Computed values

crystal  symmetry  system  method  remark  result
Sc2Zn2Sn  P4/mbm  -  DFT (PBEsol)  -  V/N 19.0 Å³ per atom
La5Rh2Au intermetallic  Fmmm  palladium replacing rhodium, sublattice concentration 1/8  HSE06 hybrid DFT  -  substitutional energy 0.12 eV
palmierite-type Ba3Nb2O8  R-3m  erbium replacing niobium, sublattice concentration 1/4  r2SCAN meta-GGA  -  total spin moment per cell 5 μ_B; maximum atom-resolved spin moment 3.174 μ_B
Ba6Mg5Ag intermetallic  Cmmm  -  HSE06 hybrid DFT  doubtful: it includes the strain energy of another functional's geometry  E_form -0.08 eV/atom